First-principles data

Cs$_2$Pd$_3$S$_4$ (Fmmm); DD-r2SCANH with spin-orbit coupling; excess of the least direct gap over the band gap by DD-r2SCANH: 0.12 eV
Ag$_2$HgSnTeSe$_3$ (P1); r2SCANh; volume: 29 Å³ per atom
CaGa$_2$Te$_4$ (Cccm); r2SCAN; electronic permittivity by r2SCAN: 9.01
Nb$_5$Cu$_4$Si$_4$ (I4/m); r2SCAN; shear modulus: 108 GPa; Young's modulus: 274 GPa
barium metaniobate (120) (Pbam); r2SCAN; surface energy: 0.8 J/m²
Pd6Cu7 (I4/mmm); r2SCAN; shear modulus: 51 GPa; Young's modulus: 139 GPa
cubic cadmium indium sulfide; r2SCAN+rVV10; lattice thermal conductivity along a at 300 K by the Boltzmann equation in r2SCAN: 6.18 W/(m K); lattice thermal conductivity along b at 300 K by the Boltzmann equation in r2SCAN: 6.18 W/(m K); lattice thermal conductivity along c at 300 K by the Boltzmann equation in r2SCAN: 6.18 W/(m K); free path beyond which half of the heat is carried at 300 K by the Boltzmann equation in r2SCAN: 160.4 nm; mean lattice thermal conductivity with one isotope of each element at 300 K by the Boltzmann equation in r2SCAN: 6.20 W/(m K); share of the heat-carrying phonons' scattering that is by four-phonon collisions at 300 K by the Boltzmann equation in r2SCAN: 9.1 %
AgCuHgGeTe$_4$ (I$\bar{4}$), temperature: 300; HSE06; share of the heat-carrying phonons' scattering that is by four-phonon collisions at 300 K by the Boltzmann equation in HSE06: 19.3 %; free path beyond which half of the heat is carried at 300 K by the Boltzmann equation in HSE06: 90.3 nm
UCo$_2$Ga (P2$_1$/m); r2SCAN; formation energy: -0.2 eV per atom
TiV2Mo3B4 (Amm2); r2SCAN; formation energy: -0.7 eV per atom
NbMo$_2$C$_2$ (R$\bar{3}$m); phonons alone in r2SCAN, at 300 K; mean free path of electrons at 300 K in r2SCAN, with any correction for spin-orbit coupling: 3.4 nm; phonon-limited resistivity at 300 K: 25.78 μΩ cm
La$_3$AlO$_6$ (Ia$\bar{3}$), wavelength: 193; HSE06; refractive index at 193 nm on HSE06's bands: 2.28; birefringence at 193 nm on HSE06's bands: 0.000
strontium zinc niobate (P$\bar{3}$m1); TASK; theoretical excess of the least direct gap over the band gap in TASK: 0.32 eV
Mg$_2$Sn$_3$O$_8$ (P6$_3$mc); r2SCAN+U; share of the heat-carrying phonons' scattering that is by four-phonon collisions at 300 K by the Boltzmann equation in r2SCAN+U: 3.0 %; rise in the lattice thermal conductivity in r2SCAN+U at 300 K with one isotope of each element: 2.2 %
calcite-type aluminum orthoborate; HSE06; lattice thermal conductivity in HSE06 at 300 K in the best direction: 42.97 W/(m K)
orthorhombic silver indium sulfide; G0W0 from r2SCAN, with spin-orbit coupling where it matters, at 300 K; density-of-states mass of the electrons by G0W0: 0.16 mₑ